Simulation summary

* dissociation of adsorbed CH3C(CH3)N into adsorbed CH3C(CH2)N and H on Mo(321): harmonic transition-state theory on rev-vdW-DF2 (remark: this method missed its lab check on barriers) log10 of the rate constant of the forward reaction in s⁻¹ at 200 °C 12.2, log10 of the rate constant of the forward reaction in s⁻¹ at 300 °C 12.2, log10 of the rate constant of the forward reaction in s⁻¹ at 400 °C 12.2, log10(k_rev/s⁻¹) at 300 °C, per site at unit coverages 4.8
* dissociation of adsorbed Ru(C2H5)Cl(CO)3 into adsorbed Ru(C2H4)Cl(CO)3 and H on Ru(0001): harmonic transition-state theory on r2SCAN+rVV10//rev-vdW-DF2 (remark: the same calculation in rev-vdW-DF2 missed its lab check on barriers; a ligand is bound by another atom than usual; further bonds break past the saddle) log10 of the rate constant of the forward reaction in s⁻¹ at 200 °C 3.6, log10 of the rate constant of the forward reaction in s⁻¹ at 300 °C 5.2, log10 of the rate constant of the forward reaction in s⁻¹ at 400 °C 6.3, log10(k_rev/s⁻¹) at 300 °C, per site at unit coverages -1.6